Calculated properties

Within PBEsol on HSE06 geometries, the complex formed by a C substitutional on N and a Mg substitutional on Si in beta-Si3N4 (charge 0, spin 1/2, on the N site with 3 Si at a mean 1.73 Å, about C1 symmetry, nucleus: Si with 3 N at 1.71 to 1.73 Å and 1 C at 1.91 Å, 1.91 Å from the atom with the most spin, the higher in isotropic coupling's size of 2 such) (remark: the isotropic part lacks core polarization) is found to have a ²⁹Si isotropic hf coupling (A_xx + A_yy + A_zz)/3 of 24.2 MHz and a ²⁹Si anisotropic HFCC A_aniso (A∥ = A_iso + 2A_aniso) of -1.72 MHz.